DFT results

Q: What does r2SCANh give for CaB2S4 (space group I4/m)?
A: The theoretical smallest direct gap is 3.825 eV.

Q: What does DFT-LDA give for Zr₃Pt₂Si₄ (space group C2/m, No. 12)?
A: The average volume per atom is 16.1 A^3/atom.

Q: What does WC give for ordered Nb₀.₈Ta₀.₂W (space group P4/mmm, No. 123)?
A: The density of states within about 0.2 eV of the Fermi energy is 0.665 states/eV per atom.

Q: What does r2SCAN+D3(BJ) give for C₃H₁₂GaN (space group R3m, No. 160) (under 4 GPa pressure)?
A: The min. optical phonon freq. at Γ (imag. as negative) is -187.8 cm⁻¹.

Task: estimate the mBEEF result for antiperovskite Ba3SnO (space group Pm-3m) (+2.4% biaxial strain in the (110) plane).
Answer: E_strain 8.319 meV per atom and average in-plane stress (σxx + σyy)/2 (tensile > 0) 1.831 GPa

Q: What does SOGGA11 give for Ti₈Co (space group I4/mmm, No. 139) (under 12 GPa pressure)?
A: The average volume per atom is 15.6 A^3/atom.

Q: What does PBEsol+SOC give for MnIr2Al3 (space group P4/mmm) (-3.6% biaxial strain in the (110) plane)?
A: The density of states within about 0.2 eV of the Fermi energy is 0.420 states/eV per atom, the highest spin moment of any atom is 1.417 μ_B and the maximum absolute m_orb over all atomic sites is 0.014 μ_B.

Task: estimate the r2SCAN-L result for HfAgF₆ (space group I4/mmm, No. 139).
Answer: density of states within about 0.4 eV of the Fermi energy 0.537 states/eV per atom